Simulation summary

NpNi₂Si₂ (space group I4/mmm) was studied in DFT (LDA), where its DOS near EF (about ±0.4 eV) equals 1.727 states/eV per atom and its largest single-site spin moment (m_max) equals 3.277 Bohr magnetons.
Within DFT (r2SCAN), In2Al4N3Sb3 (space group Cm) (remark: doubtful) is found to have a DOS near EF (about ±0.4 eV) of 0.128 states/eV per atom.
Ag10AlCd (space group C2/m) (-1.5% biaxial strain in the (010) plane) was studied in TM, where its DOS near EF (about ±0.4 eV) equals 0.281 states/eV per atom.
Mn₂AlGaGe₂ (space group Imma) (spins alternating (110) planes) was studied in DFT-PBEsol, where its DOS near EF (about ±0.4 eV) equals 0.799 states/eV per atom, its largest single-site spin moment (m_max) equals 2.183 Bohr magnetons and its energy referenced to the solution from a ferromagnetic initial guess equals 159.1 meV per Mn atom.
Mo₂Pd₂GeSi (space group Pmc2₁) was studied in r2SCAN+D3(BJ)-ATM, where its DOS near EF (about ±0.4 eV) equals 0.709 states/eV per atom.
Hf3PtS4Te4 (space group P2/m) (+3% biaxial strain in the (100) plane, other dimensions held) was studied in rev-vdW-DF2, where its DOS near EF (about ±0.4 eV) equals 0.298 states/eV per atom, its energy difference ΔE with respect to the unstrained lattice equals 15.02 meV/atom and its mean in-plane stress σ∥ (positive = tensile) equals 3.000 GPa.
Ba₆Bi₃N₂ (space group I4/mmm) was studied in AM05, where its DOS near EF (about ±0.4 eV) equals 1.199 states/eV per atom.
Within hybrid DFT (HSE06), Co₃Au₃Sn₂ (space group Pm) (+2% uniaxial strain along [010], other dimensions held) (remark: doubtful: the cells may be in different spin or electronic states, so their differences needn't come from the stated change) is found to have a DOS near EF (about ±0.4 eV) of 0.274 states/eV per atom and a largest single-site spin moment (m_max) of 1.927 Bohr magnetons.
Within DFT-PBEsol, GeSc2S2Te2 (space group Pmm2) is found to have a DOS near EF (about ±0.4 eV) of 0.129 states/eV per atom.
Within vdW-DF, CoNi3Si8 (space group Cmmm) (+0.75% biaxial strain in the (010) plane) is found to have a DOS near EF (about ±0.4 eV) of 0.255 states/eV per atom, an energy difference ΔE with respect to the unstrained lattice of 0.723 meV/atom and a mean in-plane stress σ∥ (positive = tensile) of 1.045 GPa.
Sr4Zn8SnGeSi6 (space group I-42m) (at 2.5 GPa) was studied in DFT-PBEsol, where its DOS near EF (about ±0.4 eV) equals 0.176 states/eV per atom.
Ti₈CoIr (space group P2₁/m) (+0.75% shear strain between [001] and [100]) was studied in OFR2, where its DOS near EF (about ±0.4 eV) equals 1.263 states/eV per atom.